At the r2SCAN+D3(BJ) level, CrCl2 [Cmc21] (remark: not the ground state) shows a magnetic moment of 1.33 μB per atom.

According to OFR2, NpAu$_2$Ge$_2$ [I4/mmm, tetragonal] (remark: not the ground state) has a magnetic moment of 0.80 μB per atom.

According to rMS-RPBEl, ReNiSn [P$\bar{4}$3m, cubic] has a magnetic moment of 0.12 μB per atom.

According to N12, Mo$_2$AuSe$_4$ [Fd$\bar{3}$m, cubic] (remark: not the ground state) has a magnetic moment of 0.26 μB per atom.